Simulation summary

Compound & Symmetry & System & Functional & Density of states N(E) averaged over approximately E$_F$ ± 0.2 eV [states/eV per atom] & Near-E$_F$ spin polarization [%] & Largest single-site spin moment (m$_{max}$) [μB] \\
\hline
Fe4Pd5 & I4/mmm & (100) surface, 8.0 Å film & DFT-HSE06 & 0.411 & -48.72 & 3.521 \\